Calculated properties

Q: What does DFT (r2SCAN) give for La2CrVO6 [P21/c]?
A: The net magnetization is 0.1 μB per atom.

Q: What does DFT (r2SCAN) give for potassium plumbite [Cm]?
A: The net magnetization is 0.0 μB per atom.

Q: What does DFT (PBE) give for Cr2S15 [R3]?
A: The net magnetization is 0.0 μB per atom.

Task: estimate the DFT (PBEsol) result for NaMo2O4 [Pm].
Answer: net magnetization 0.0 μB per atom

Task: estimate the DFT (r2SCAN) result for Rb6Fe2Ge5As7 [Cm].
Answer: net magnetization 0.0 μB per atom

Task: estimate the DFT (r2SCAN) result for BaSrYPaO6 [R3].
Answer: net magnetization 0.0 μB per atom

Q: What does r2SCAN+rVV10 give for lithium thioantimonate(III) [R3c]?
A: The net magnetization is 0.0 μB per atom.

Task: estimate the hybrid DFT (HSE06) result for double perovskite calcium magnesium tungstate.
Answer: net magnetization 0.0 μB per atom

Task: estimate the hybrid DFT (HSE06) result for Yb2AlTaO6 [P21/c].
Answer: net magnetization 0.0 μB per atom

Q: What does DFT (r2SCAN) give for LuNiC2 [Amm2]?
A: The net magnetization is 0.0 μB per atom.

Task: estimate the r2SCAN+rVV10 result for silver bismuth diselenide [P21/m].
Answer: net magnetization 0.0 μB per atom

Task: estimate the DFT (PBE) result for UMoB4 [Cmmm].
Answer: net magnetization 0.1 μB per atom

Task: estimate the DFT (r2SCAN) result for GdCd3 [P63/mmc].
Answer: net magnetization 0.0 μB per atom

Task: estimate the r2SCAN+rVV10 result for K2Hg3Sn2S8 [Aea2].
Answer: net magnetization 0.0 μB per atom

Task: estimate the DFT (r2SCAN) result for Li2Mg4Ni9P3 [R-3m].
Answer: net magnetization 0.0 μB per atom

Q: What does DFT (r2SCAN) give for TaRhGe [F-43m]?
A: The net magnetization is 0.0 μB per atom.

Q: What does r2SCAN+U give for KNaCoO3 [Cmcm]?
A: The net magnetization is 0.0 μB per atom.

Task: estimate the DFT (r2SCAN) result for Hf6Nb2Ni2Al9 [P-6m2].
Answer: net magnetization 0.1 μB per atom

Task: estimate the DFT (r2SCAN) result for CrNi3B4 [Cmc21].
Answer: net magnetization 0.2 μB per atom

Q: What does DFT (r2SCAN) give for Tl4Mo3Se3 [P63/m]?
A: The net magnetization is 0.0 μB per atom.

Q: What does r2SCANh give for SrAgO2 [P4/mmm]?
A: The net magnetization is 0.0 μB per atom.

Q: What does DFT (r2SCAN) give for β1-K2ThF6?
A: The net magnetization is 0.0 μB per atom.

Q: What does DFT (r2SCAN) give for Ta2NbB6 [P6/mmm]?
A: The net magnetization is 0.0 μB per atom.

Q: What does hybrid DFT (HSE06) give for lutetium nickelate [P21/c]?
A: The net magnetization is 0.2 μB per atom.

Q: What does DFT (r2SCAN) give for UCuSn [P63/mmc]?
A: The net magnetization is 0.0 μB per atom.

Q: What does DFT (PBE) give for HoRhO3 [Pnma] (remark: 4f moments left out)?
A: The net magnetization is 0.0 μB per atom.

Task: estimate the DFT (r2SCAN) result for Fe3Co4Si [Im-3m].
Answer: net magnetization 2.0 μB per atom

Q: What does DFT (r2SCAN) give for Pb2ZnF6 [P21/c]?
A: The net magnetization is 0.0 μB per atom.

Q: What does DFT (PBE) give for Cs2HfTe3 [Ima2]?
A: The net magnetization is 0.0 μB per atom.

Task: estimate the DFT (r2SCAN) result for NaBa2PuO6 [P21/c] (remark: the magnetic order is undecided).
Answer: net magnetization 0.0 μB per atom

Q: What does r2SCAN+rVV10 give for Rb3BiBr6 [R3]?
A: The net magnetization is 0.0 μB per atom.

Task: estimate the DFT (PBE) result for SrRu6BAs3 [P-6m2].
Answer: net magnetization 0.0 μB per atom